compound	symmetry	system	functional	remark	result	experiment
Cd3In2	P-3m1, trigonal	-	DFT-PBE	-	density of states within about 0.2 eV of the Fermi level 0.403 states/eV per atom	-
GdHgPb	P63/mmc	-	DFT-PBEsol	doubtful	density of states within about 0.2 eV of the Fermi level 0.891 states/eV per atom; spin polarisation near the Fermi level -61.33 %	-
MoGeSi	I4mm, tetragonal	+2.4% biaxial strain in (110), no Poisson relaxation	DFT-PBEsol	-	density of states within about 0.2 eV of the Fermi level 0.167 states/eV per atom; mean Fermi velocity 4.071 10⁵ m/s; energy relative to the unstrained cell 23.97 meV/atom; mean in-plane stress, positive in tension 10.70 GPa	-
Fe6CoPt	P4/mmm	+3% biaxial strain in the (001) plane, other dimensions held	DFT-PBEsol	-	density of states within about 0.2 eV of the Fermi level 0.616 states/eV per atom; spin polarisation near the Fermi level -45.31 %; largest spin moment on one atom 2.757 μB; mean in-plane stress, positive in tension 11.85 GPa	-
Ni3Au	R-3m	+2.25% shear strain between [1-100] and [11-20]	DFT-r2SCAN	-	density of states within about 0.2 eV of the Fermi level 0.939 states/eV per atom; mean Fermi velocity 3.455 10⁵ m/s; spin polarisation near the Fermi level -69.72 %; largest spin moment on one atom 0.838 μB	-
AgIn	R-3m, rhombohedral	-	DFT-r2SCAN	-	density of states within about 0.2 eV of the Fermi level 0.353 states/eV per atom; mean Fermi velocity 12.06 10⁵ m/s; energy relative to the P4/mmm structure 1.57 meV/atom	-
Ti4AgCu3	Amm2, orthorhombic	-	DFT-PBE	-	density of states within about 0.2 eV of the Fermi level 0.633 states/eV per atom	-
hexagonal Ni2In	P6_3/mmc, hexagonal	at p = 4 GPa	DFT-PBEsol	-	density of states within about 0.2 eV of the Fermi level 0.660 states/eV per atom	-
NiS (nickel(II) sulfide)	R3m, rhombohedral	in the unit cell of NiSe	WC	-	density of states within about 0.2 eV of the Fermi level 0.625 states/eV per atom	-
RuOS	Cmmm	-	MS2	-	density of states within about 0.2 eV of the Fermi level 0.479 states/eV per atom	-
NaCu4Se3	P4/mmm, tetragonal	-	DFT-r2SCAN	-	density of states within about 0.2 eV of the Fermi level 0.370 states/eV per atom	-
Ba2HfTiSe6	P-3m1, trigonal	-	DFT-PBEsol	-	density of states within about 0.2 eV of the Fermi level 0.290 states/eV per atom	-
α-tin	-	-1.5% uniaxial deformation along [111]	DFT-PBE	-	density of states within about 0.2 eV of the Fermi level 0.058 states/eV per atom	-
Pt3Zn3Sn2	Pm, monoclinic	-	BLYP	doubtful: it relaxed to a cell whose proportions differ from the given one's by over 8%	density of states within about 0.2 eV of the Fermi level 0.331 states/eV per atom	-
Al2AsSb	P4/mmm	at 4 GPa	DFT-PBEsol	-	density of states within about 0.2 eV of the Fermi level 0.492 states/eV per atom	-
MnMoCN	P-6m2, hexagonal	-	DFT-PBEsol	-	density of states within about 0.2 eV of the Fermi level 0.738 states/eV per atom; spin polarisation near the Fermi level 34.90 %; largest spin moment on one atom 1.725 μB	-
RuNi2Ge6	P-3m1, trigonal	-	LAK	doubtful	density of states within about 0.2 eV of the Fermi level 0.369 states/eV per atom	-
TaNb2	Fmmm	-1.6% biaxial strain in the (001) plane	revPBE	-	density of states within about 0.2 eV of the Fermi level 1.452 states/eV per atom; mean Fermi velocity 4.614 10⁵ m/s	-
Nb2Mo4IrPt	Pm, monoclinic	+0.8% uniaxial deformation along [010]	DFT (LDA)	-	density of states within about 0.2 eV of the Fermi level 1.137 states/eV per atom; energy relative to the unstrained cell 1.341 meV/atom; uniaxial stress, positive in tension 3.441 GPa	-
Y2CuO4	I4/mmm, tetragonal	at p = 4 GPa	DFT-PBEsol	doubtful	density of states within about 0.2 eV of the Fermi level 0.095 states/eV per atom	-
WMo2	P-3m1, trigonal	+1.2% (0001) biaxial strain	DFT-r2SCAN	-	density of states within about 0.2 eV of the Fermi level 0.511 states/eV per atom; mean Fermi velocity 7.776 10⁵ m/s; energy relative to the unstrained cell 6.544 meV/atom; mean in-plane stress, positive in tension 5.710 GPa	-
In (indium)	I4/mmm, tetragonal	-	DFT (LDA)	-	density of states within about 0.2 eV of the Fermi level 0.438 states/eV per atom; mean Fermi velocity 15.34 10⁵ m/s; elastic constant C11 57.07 GPa; elastic constant C12 44.29 GPa; elastic constant C13 46.85 GPa; elastic constant C33 53.70 GPa	C11 = 45.2 GPa (tetragonal, single crystal), C12 = 39.7 GPa (bct, single crystal, 300 K), C13 = 40.5 GPa (single crystal, 293 K), C33 = 45.15 GPa (tetragonal, single crystal, 300 K, adiabatic)
ordered Ta0.5Nb0.5	Pm-3m, cubic	at p = 4 GPa	vdW-DF-cx	-	density of states within about 0.2 eV of the Fermi level 1.432 states/eV per atom; mean Fermi velocity 5.645 10⁵ m/s	-
CoAl (cobalt aluminide)	P2_13, cubic	+4.5% (111) biaxial strain	r²SCAN+rVV10	-	density of states within about 0.2 eV of the Fermi level 0.770 states/eV per atom	-
TaMo	Cmmm, orthorhombic	-	DFT-PBEsol	-	density of states within about 0.2 eV of the Fermi level 0.676 states/eV per atom; mean Fermi velocity 6.903 10⁵ m/s	-
Ni6BSi2	P-62m, hexagonal	+1.6% biaxial strain in (10-10), no Poisson relaxation	DFT (LDA)	-	density of states within about 0.2 eV of the Fermi level 0.448 states/eV per atom; energy relative to the unstrained cell 8.266 meV/atom; mean in-plane stress, positive in tension 8.203 GPa	-
NiAg2Cu4	I4mm, tetragonal	-	DFT-PBEsol	-	density of states within about 0.2 eV of the Fermi level 0.357 states/eV per atom	-
HgI (mercurous iodide)	F-43m, cubic	-	WC	-	density of states within about 0.2 eV of the Fermi level 0.810 states/eV per atom; mean Fermi velocity 3.655 10⁵ m/s	-
NbMo2	P-3m1	+2.4% biaxial strain in the (0001) plane	rSCAN	-	density of states within about 0.2 eV of the Fermi level 0.526 states/eV per atom	-
WVS3Se	P3m1, trigonal	-	DFT (LDA)	-	density of states within about 0.2 eV of the Fermi level 0.467 states/eV per atom; spin polarisation near the Fermi level -9.57 %; largest spin moment on one atom 0.388 μB	-
HfW2Si6	C2/m, monoclinic	-	LDA (VWN)	-	density of states within about 0.2 eV of the Fermi level 0.223 states/eV per atom	-
Ta2AuMg	Pmmm	on the lattice of Ta2AuAg	DFT-PBE	-	density of states within about 0.2 eV of the Fermi level 0.825 states/eV per atom; mean Fermi velocity 3.526 10⁵ m/s	-